Formula, System, Functional, Remark, pre-reactive complex energy relative to the separated reactants (free molecule and empty glass) [eV]
Si32P4O74 model of phosphosilicate glass with one phosphorus atom per eight silicon atoms, "reaction P-O + H2 → P-H + H-O of one molecule with one P-O bond, one representative site, d(P–O) = 1.59 Å, ∠P–O–P = 133°, attacked P bound to 4 O, leaving O to 2 P", r2SCAN+rVV10, not checked against measurements; the glass is a bond-switching model, -0.09